Computed values

Task: estimate the DFT (r2SCAN) result for Bi2 Te1 [P$\bar{3}$m1] (wavelength: 250, thickness: 10).
Answer: share of sunlight that a flat surface absorbs 27 %, transmittance of daylight through a film 10 nm thick 9 %, width of the hyperbolic range of photon energy 0.00 eV and contrast of the reflectance between polarisations at 250 nm 10 points

Task: estimate the anisotropic Eliashberg theory in PBEsol result for half-Heusler ZrRuSb.
Answer: superconducting temperature by anisotropic Eliashberg theory 6.0 K

Q: What does r2SCAN+D4 give for YBi2O3Cl3 [P21/m] (remark: without LO-TO splitting)?
A: The highest zone-center phonon is 525 cm⁻¹.

Q: What does r2SCAN+D4 give for Br3 Li6 N1 [Fm$\bar{3}$m]?
A: The formation energy is -1.19 eV per atom.

Task: estimate the r2SCAN+rVV10 result for As2 Ba1 Mg1 O7 [P2$_{1}$/c].
Answer: density 4.41 g/cm³, energy above competing phases 12 meV/atom and cohesive energy 4.95 eV/atom

Task: estimate the DFT (r2SCAN) result for LiGaAl [Cmmm].
Answer: volume 15.7 Å³ per atom

Task: estimate the DFT (r2SCAN) result for Cs1 Ga1 H4 [Imm2].
Answer: magnetic moment 0.00 μB per atom

Task: estimate the r2SCAN+rVV10 result for SeI2 [P4/mmm].
Answer: formation energy 0.17 eV per atom

Task: estimate the DFT (r2SCAN) result for Cs1 Na2 P1 [Fm$\bar{3}$m].
Answer: electronic permittivity 6.64

Q: What does hybrid DFT (HSE06) give for ordered Cs$_{0.5}$Na$_{0.5}$H [P4/nmm]?
A: The calculated band gap is 3.74 eV.

Q: What does r2SCAN, of the electrons alone, at long wavelengths give for PdAl2S4 [I4/m]?
A: The birefringence is 0.392 and the refractive index is 2.533.

Q: What does DFT (r2SCAN) give for Ca1 Ga2 S2 Se2 [Cccm]?
A: The magnetic moment is 0.00 μB per atom.

Q: What does DFT (r2SCAN) give for Al1 O7 Ta1 W1 [R3m]?
A: The calculated band gap is 4.22 eV.

Q: What does DFT (r2SCAN) give for F6 K1 Rb2 Y1 [R$\bar{3}$]?
A: The volume is 19.8 Å³ per atom.

Q: What does DFT (r2SCAN) give for Ir4 Mn1 [I4/m]?
A: The magnetic moment is 0.00 μB per atom.

Task: estimate the DFT (r2SCAN) result for B8 O6 Pt1 [P$\bar{3}$].
Answer: formation energy -1.36 eV per atom